Within DFT-r2SCAN, Am3SbO3 [C2/m, monoclinic] is found to have a formation energy of -2.63 eV per atom.
FeNi2InC [P4/mmm, tetragonal] was studied in DFT-r2SCAN, where its formation energy equals 0.00 eV per atom.
TaOBr2 [C2/m, monoclinic] was studied in r²SCAN+rVV10, where its formation energy equals -1.80 eV per atom.
Ra2YbWO6 [Fm-3m] was studied in r²SCAN+U, where its formation energy equals -3.02 eV per atom.
Sr2FeInO5 [Cmc21] was studied in r²SCAN+U, where its formation energy equals -2.42 eV per atom.
Within DFT-r2SCAN, RbAuF6 [R-3m, rhombohedral] is found to have a formation energy of -1.70 eV per atom.
Within DFT-r2SCAN, Ag4Au8In [Pmm2, orthorhombic] is found to have a formation energy of -0.04 eV per atom.
Within DFT-r2SCAN, NiRh2Ir9 [P4/mmm, tetragonal] is found to have a formation energy of 0.02 eV per atom.